Calculated properties

TASK gives O_i near the a-HfO2/a-InGaZn4O7 interface (position 0.1 Å into a-InGaZn4O7 from interface 2, 2 O nearest neighbours at charge +2, 1 Ga + 1 Hf + 1 Zn nearest neighbours at charge -2) (remark: one site in one model; shallow levels aren't counted) a stable charge with the Fermi level at the VBM of amorphous InGaZn4O7 of 1 e and a stable charge with the Fermi level at the CBM of amorphous InGaZn4O7 of -2 e.
HISS gives O_i near the a-Al2O3/a-InGaZn4O7 interface (position 6.7 Å into a-InGaZn4O7 from interface 1, 2 O nearest neighbours at charge +2, 1 Ga + 1 In + 2 Zn nearest neighbours at charge -2) (remark: one site in one model; shallow levels aren't counted) a stable charge with the Fermi level at the VBM of amorphous InGaZn4O7 of 2 e and a stable charge with the Fermi level at the CBM of amorphous InGaZn4O7 of -2 e.